When CH3CHC(O)CHCHCHCH adsorbed on the Ir (111) facet is calculated with optB88-vdW//rev-vdW-DF2 (remark: the same calculation in rev-vdW-DF2 missed its lab check), the formation energy relative to CH4(g), H2O(g) and H2(g) is 5.53 eV.
When a molecule of N2 occupying an interstice in an amorphous oxide of Ga and Zn in the atomic ratio 2:1 (next to a void, where at charge 0 it settles as molecular N2, both N atoms lacking metal bonds, Fermi level at the bottom of the conduction band, N2 gas as the reference state) is calculated with DFT (r2SCAN) (remark: a learned potential made the glass; not checked against measurements; without dispersion; one site in one model), the formation energy of the defect in the 0 charge state is 0.28 eV.
We ran RPBE//rev-vdW-DF2 on SiCl adsorbed on the Rh (111) facet (remark: the same calculation in rev-vdW-DF2 missed its lab check) and found that its formation energy relative to SiH4(g), HCl(g) and H2(g) is -2.30 eV.
We ran HISS on F on O's site in amorphous In-Zn oxide (In:Zn = 1:5) (at an O site originally bonded to Zn at 1.93 Å, Zn at 1.99 Å, Zn at 2.04 Å, Zn at 2.07 Å, Fermi level at the conduction band minimum, against ½F2 and ½O2) (remark: a learned potential made the glass; not checked against measurements; one site in one model) and found that its formation energy of the defect in the +1 charge state is -1.04 eV.
When cyclo-CH2CH2CHCHCH adsorbed on Ru(10-11) is calculated with RPBE//rev-vdW-DF2 (remark: the same calculation in rev-vdW-DF2 missed its lab check), the formation energy (reference species: CH4(g), H2(g)) is 5.24 eV.
When interstitial oxygen near the interface between amorphous HfO2 and the underlying amorphous InGaZn4O7 (2.8 Å into the amorphous InGaZn4O7 from interface 1, bonded to 1 In + 1 O + 1 Zn at charge +1, bonded to 1 Ga + 3 Zn at charge -2, Fermi level at the VBM of amorphous InGaZn4O7, against O2 molecules) is calculated with DFT (r2SCAN) (remark: one site in one model; the defect moves or rebonds away from this site; its depth differs with its charge; not checked against measurements), the formation energy, charge state -1 is 1.84 eV.
We ran HISS on O_i defect in amorphous In-Ga oxide, cation ratio In:Ga = 1:5 (at a site where it rests at charge 0 as a peroxide ion, with O bonded to Ga at 1.88 Å, In at 2.13 Å, and O bonded to Ga at 1.86 Å, Fermi level at the conduction band minimum, against ½O2) (remark: a learned potential made the glass; not checked against measurements, and a related check on crystals missed; one site in one model; includes a lasting rearrangement of the glass) and found that its formation energy of the defect in the -2 charge state is -2.45 eV.
We ran RPBE//rev-vdW-DF2 on cyclo[CCCH2CCCHCHCH] adsorbed on Al/Ir-terminated IrAl(110) (remark: the same calculation in rev-vdW-DF2 missed its lab check) and found that its formation energy (reference species: CH4(g), H2(g)) is 12.35 eV.
When Ni(cyclo[CCHCHCHCH])(CH2CHCH2) adsorbed on Al/Ni-terminated NiAl(110) is calculated with optB88-vdW//rev-vdW-DF2 (remark: the same calculation in rev-vdW-DF2 missed its lab check), the formation energy, ΔE_form, using solid Ni, CH4 gas and H2 gas as references is 8.71 eV.
We ran HISS on a molecule of O2 occupying an interstice in an amorphous oxide of In and Ga in the atomic ratio 2:1 (at a site beside a void where it rests at charge 0 as a triplet O2 molecule, with O bonded to Ga at 2.33 Å, and O bonded to In at 2.41 Å, Fermi level at the conduction band minimum, against O2 gas) (remark: a learned potential made the glass; not checked against measurements, and a related check on crystals missed; without dispersion; one site in one model; includes a lasting rearrangement of the glass) and found that its formation energy of the defect in the -2 charge state is -0.49 eV.
We ran HISS on N on O's site in amorphous In-Ga-Zn oxide (In:Ga:Zn = 2:1:2) (at an O site originally bonded to Ga at 1.94 Å, Zn at 1.98 Å, Zn at 1.99 Å, In at 2.22 Å, Fermi level at the conduction band minimum, against ½N2 and ½O2) (remark: a learned potential made the glass; not checked against measurements, and a related check on crystals missed; one site in one model) and found that its formation energy of the defect in the -1 charge state is 3.81 eV.
We ran DD-PBE0 on interstitial N2 in a-InGaZnO with In:Ga:Zn = 1:4:1 (relative to N2 gas with EF at the conduction band minimum, for a void-adjacent site whose q = 0 configuration is N2 bound end-on to Zn at 2.44 Å, distal N not metal-bound) (remark: a learned potential made the glass; not checked against measurements; without dispersion; one site in one model) and found that its formation energy of the defect in the 0 charge state is 1.08 eV.